Calculated properties

r2SCAN meta-GGA predicts that BiGe2SbTe5 [#8] (remark: doubtful: the k-mesh, or the interpolation on it, may be too coarse) has an average distance d_avg from Bi to the 6 nearest atoms of 3.169 Å. DFT (PBE) gives BiGeScSe2Te2 [#25] an average distance d_avg from Bi to the 6 nearest atoms of 3.037 Å. r2SCAN meta-GGA predicts that Bi2Ge2S5 [#8] has an average distance d_avg from Bi to the 6 nearest atoms of 2.835 Å. DFT (PBE) predicts that BiPd6Sb3Se4 [#8] has an average distance d_avg from Bi to the 6 nearest atoms of 3.048 Å and an average distance d_avg from Sb to the 6 nearest atoms of 2.828 Å. PBE+D3(BJ) gives Bi2SbAsSeTe5 [Pm] an average distance d_avg from Bi to the 6 nearest atoms of 3.092 Å. DFT (PBE) predicts that Sr2Hf2Pb2Bi [Cc] has an average distance d_avg from Bi to the 6 nearest atoms of 3.195 Å.